First-principles data

a-In-Ga-O (cation ratio In:Ga = 1:2), O atom (bonded to 1 In and 2 Ga at 1.83 to 2.09 Å) (the 3rd highest in coupling of 3 such), defect-free, quenched sample 6 by LAK on r2SCAN geometries (remark: such values missed their lab check; a learned potential made the glass) → quadrupole coupling C_Q of ¹⁷O 4.80 MHz